According to r2SCAN+U+rVV10, CrOCl (Pmmn) has an electron mass within layers of 1.4 m_e, an electron density of states mass of 2.2 m_e, an effective density of conduction states at 300 K of 8.2e+19 per cm³, a distance to the next conduction band of its spin of 0.16 eV, a distance to the conduction bottom of the other spin of 0.96 eV and a hole mass of 1.2 m_e.
At the r2SCAN+rVV10 level, Bi5O7I (C2/m) shows an electron mass within layers of 1.1 m_e, an electron density of states mass of 1.2 m_e, an effective density of conduction states at 300 K of 3.5e+19 per cm³, a distance to the next conduction band of 0.19 eV, a hole mass of 1.7 m_e and a hole mass within layers of 1.2 m_e.
At the r2SCAN+rVV10 level, KF·2H₂O (Pmc2₁) shows an electron mass within layers of 0.57 m_e, an electron density of states mass of 0.56 m_e, an effective density of conduction states at 300 K of 1.1e+19 per cm³, a distance to the next conduction band of 1.83 eV, a hole mass of 6.9 m_e and a hole mass within layers of 5.8 m_e.
At the r2SCAN+rVV10 level, HgN₂F₂ (C2/m) shows an electron mass within layers of 0.66 m_e, an electron density of states mass of 1.4 m_e, an effective density of conduction states at 300 K of 4.2e+19 per cm³, a distance to the next conduction band of 3.01 eV, a hole mass of 3.2 m_e and a hole mass within layers of 2.2 m_e.
According to r2SCAN+rVV10, RuOBr₂ (Immm) has an electron mass within layers of 0.36 m_e, an electron density of states mass of 4.7 m_e, an effective density of conduction states at 300 K of 2.5e+20 per cm³, a distance to the next conduction band of its spin of 0.00 eV, a hole mass of 0.89 m_e and a hole mass within layers of 0.69 m_e.
At the r2SCAN+rVV10 level, InAlSe₃ (Cmc2₁) shows an electron mass within layers of 0.23 m_e, an electron density of states mass of 0.22 m_e, an effective density of conduction states at 300 K of 2.6e+18 per cm³, a distance to the next conduction band of 0.99 eV, a hole mass of 1.1 m_e and a hole mass within layers of 1.6 m_e.
According to r2SCAN+rVV10, ThI₂Cl₂ (C2/m) has an electron mass within layers of 5.7 m_e, an electron density of states mass of 5.1 m_e, an effective density of conduction states at 300 K of 2.9e+20 per cm³, a distance to the next conduction band of 0.17 eV, a hole mass of 2.3 m_e and a hole mass within layers of 1.9 m_e.
According to r2SCAN+rVV10, C14H16MnN2O6 (P21/c) has an electron mass within layers of 4.3 m_e, an electron density of states mass of 2.7 m_e, an effective density of conduction states at 300 K of 1.1e+20 per cm³, a distance to the next conduction band of its spin of 0.00 eV, a distance to the conduction bottom of the other spin of 0.04 eV and a hole mass of 35 m_e.